First-principles data

Calculations on *CHCHCHC(CH)CHC → *CCHCHC(CH)CHC + *H over Rh(111) with RPBE//rev-vdW-DF2 yield an activation barrier from the adsorbed reactant of 0.49 eV.
With rev-vdW-DF2, we obtain for adsorbed acetylacetonate decomposing to CH₃CCHC(CH₃)O* + O* on an Al/Ni-terminated NiAl(110) slab (acac: acetylacetonate) (remark: this method missed its lab check) an activation barrier from the adsorbed reactant of 0.59 eV.
Calculations on the dissociation of adsorbed C₂H₂ into adsorbed CHC and H on Ni/Si-terminated NiSi(010) (b < a < c setting) with RPBE//rev-vdW-DF2 yield an activation barrier from the adsorbed reactant of 1.54 eV and an energy of the transition state relative to the gas-phase reactant of -0.60 eV.
With RPBE//rev-vdW-DF2, we obtain for the dissociation of adsorbed AlH₂(CH₂CHCH₂) into adsorbed AlH(CH₂CHCH₂) and H on the Al/Rh-terminated RhAl(110) surface an activation barrier from the adsorbed reactant of 0.03 eV and an energy of the transition state relative to the gas-phase reactant of -2.41 eV.
Calculations on the reaction CH3C(C)CH* → CH3C(C)C* + H* on Ru(10-15) with rev-vdW-DF2 (remark: this method missed its lab check) yield an activation barrier from the adsorbed reactant of 1.25 eV.
With optB88-vdW//rev-vdW-DF2, we obtain for Al(CH₃)Cl₂* → AlCl₂* + CH₃* on Al-terminated γ-TiAl(110) (remark: the same calculation in rev-vdW-DF2 missed its lab check) an activation barrier from the adsorbed reactant of 0.39 eV and an energy of the transition state relative to the gas-phase reactant of -1.34 eV.
With RPBE//rev-vdW-DF2, we obtain for *CCH₂CH₂CH(O)CHC → *CCHCH₂CH(O)CHC + *H over W(110) an activation barrier from the adsorbed reactant of 0.42 eV.
Calculations on *BHCl₂ → *BHCl + *Cl over Cu(111) with RPBE//rev-vdW-DF2 (remark: the reactant is unbound in this method, so this means little) yield an activation barrier from the adsorbed reactant of 0.25 eV.
Calculations on *CH₃C → *CH₂C + *H on Mo₃Si(110) (Si-terminated) with r²SCAN+rVV10//rev-vdW-DF2 (remark: the same calculation in rev-vdW-DF2 missed its lab check) yield an activation barrier from the adsorbed reactant of 0.56 eV.
With rev-vdW-DF2, we obtain for MoO₂* → MoO* + O* on the Si-terminated tetragonal MoSi₂(112) surface (remark: this method missed its lab check; a much lower path may exist) an activation barrier from the adsorbed reactant of 1.18 eV.
Calculations on BH* dissociation to B* and H* on the Mo(111) surface with RPBE//rev-vdW-DF2 yield an activation barrier from the adsorbed reactant of 0.50 eV.
With RPBE//rev-vdW-DF2, we obtain for Al(N(CH₃)₂)2F → Al(N(CH₃)₂)F + N(CH₃)₂ (all species adsorbed, CoAl(110), Al/Co termination) (remark: the barrier may be far too high, as the path may not begin at the reactant's lowest pose) an activation barrier from the adsorbed reactant of 0.81 eV and an energy of the transition state relative to the gas-phase reactant of -0.25 eV.